Simulation summary

## RaBaZnN2 [P4/mmm], carriers: both
HSE06 hybrid DFT results
valence band complexity factor Nv*K* from HSE06: 1.7
assured Nv*K* for holes (HSE06): 1.7
smallest HSE06 direct gap between the top two valence bands near the band edge: 0.47 eV
HSE06-calculated contrast of electron vs. hole directions: 28.9
HSE06 mean effective mass m* of the heavier charge carrier: 0.77 m_0